DFT results

According to r2SCAN+rVV10, GeSe$_{2}$Sn (R3m, #160) has a ρ of 5.79 g/cm³, an energy relative to competing phases of 64 meV per atom and a cohesive energy (E$_{coh}$) of 3.53 eV/atom.
According to r2SCAN+rVV10, AgSr$_{2}$Zn$_{7}$ (Amm2, #38) has a ρ of 6.12 g/cm³, an energy relative to competing phases of 38 meV per atom, a cohesive energy (E$_{coh}$) of 2.09 eV/atom and an electronic density of states at the Fermi level N(E$_{F}$) of 0.60 per eV per atom.
In experiments on InS (Pnnm), the density is 5.2 g/cm³ (orthorhombic, 298 K). According to r2SCAN+rVV10, orthorhombic InS (Pnnm) has a ρ of 5.15 g/cm³, an energy relative to competing phases of -35 meV per atom and a cohesive energy (E$_{coh}$) of 3.57 eV/atom.
According to r²SCAN, NiRhY$_{3}$ (P2$_{1}$/m, #11) has a ρ of 6.17 g/cm³, an energy relative to competing phases of 35 meV per atom, a cohesive energy (E$_{coh}$) of 5.00 eV/atom and an electronic density of states at the Fermi level N(E$_{F}$) of 0.70 per eV per atom.
According to r²SCAN, HfO$_{4}$Zr (Cmmm, #65) has a ρ of 7.27 g/cm³, an energy relative to competing phases of 54 meV per atom and a cohesive energy (E$_{coh}$) of 7.63 eV/atom.
According to r²SCAN, BaMn$_{2}$Sn$_{2}$ (I4/mmm, #139) has a ρ of 6.05 g/cm³, an energy relative to competing phases of -19 meV per atom, a cohesive energy (E$_{coh}$) of 3.44 eV/atom and an electronic density of states at the Fermi level N(E$_{F}$) of 0.14 per eV per atom.
At the r2SCAN+U level, CuFeO$_{5}$P (Pnma, #62) shows a ρ of 4.40 g/cm³ and an energy relative to competing phases of -12 meV per atom.
At the r²SCAN level, FeN$_{36}$W$_{18}$Zn$_{17}$ (C2/m, #12) shows a ρ of 11.68 g/cm³, an energy relative to competing phases of 44 meV per atom and a cohesive energy (E$_{coh}$) of 5.20 eV/atom.
According to r²SCAN, ScTi2Sn (Cmcm) has a ρ of 5.25 g/cm³, an energy relative to competing phases of -4 meV per atom, a cohesive energy (E$_{coh}$) of 4.61 eV/atom and an electronic density of states at the Fermi level N(E$_{F}$) of 0.63 per eV per atom.
At the r2SCAN+rVV10 level, CuSc$_{3}$Si$_{2}$ (Pnma, #62) shows a ρ of 3.86 g/cm³, an energy relative to competing phases of 34 meV per atom, a cohesive energy (E$_{coh}$) of 5.11 eV/atom and an electronic density of states at the Fermi level N(E$_{F}$) of 0.58 per eV per atom.
According to r2SCAN+rVV10, Ag2GeSe2S (Cmc21) has a ρ of 5.54 g/cm³, an energy relative to competing phases of 31 meV per atom and a cohesive energy (E$_{coh}$) of 3.37 eV/atom.
According to r2SCAN+rVV10, Cs3Au3Bi2 (R-3m) has a ρ of 7.95 g/cm³, an energy relative to competing phases of -19 meV per atom and a cohesive energy (E$_{coh}$) of 2.81 eV/atom.
At the r²SCAN level, C$_{2}$NbV$_{2}$ (R-3m, #166) shows a ρ of 6.53 g/cm³, an energy relative to competing phases of 64 meV per atom, a cohesive energy (E$_{coh}$) of 6.77 eV/atom and an electronic density of states at the Fermi level N(E$_{F}$) of 0.49 per eV per atom.
According to r²SCAN, KCu2VSe4 (Ama2) has a ρ of 4.46 g/cm³, an energy relative to competing phases of -4 meV per atom and a cohesive energy (E$_{coh}$) of 3.75 eV/atom.
According to r2SCAN+U, bartelkeite (PbFeGe$_{3}$O$_{7}$(OH)$_{2}$·H$_{2}$O) has a ρ of 5.31 g/cm³ and an energy relative to competing phases of -15 meV per atom.
According to r²SCAN, K$_{5}$Na$_{3}$Nb$_{5}$O$_{24}$Ta$_{3}$ (P1, #1) has a ρ of 5.42 g/cm³, an energy relative to competing phases of 12 meV per atom and a cohesive energy (E$_{coh}$) of 6.10 eV/atom.